HSE gives InAl₅As₅Sb (space group No. 6) a calculated width of the largest electronic gap close to E_F of 1.412 eV and a calculated energy of the lowest unoccupied state relative to the highest occupied state of 1.412 eV.
PET-OMat-S (machine-learned potential) predicts that Y₂CoIn₂ (space group No. 12) has a Hill-averaged shear modulus G_H of 23.82 GPa, a VRH-averaged elastic modulus E of 62.94 GPa, a maximum zone-centre phonon frequency ω_max of the modelled cell of 180.6 cm^-1, a VRH Poisson's ratio of 0.321, a longitudinal sound velocity v_l (polycrystalline) of 3.726 km s⁻¹ and a v_t (polycrystal) of 1.912 km s⁻¹.
GGA-PBEsol predicts that Mo₂Pd₃(001) (space group No. 139) (film thickness 9.9 Å) has an average DOS within approximately ±0.2 eV of the Fermi level of 0.867 states/eV per atom.
PBEsol+DMFT predicts that Ni₁₂Sn₃Sb (space group No. 123) has a largest paramagnetic-state d-shell local moment at long times of 0.079 μB and a max. d-shell μ_inst of 0.989 μB.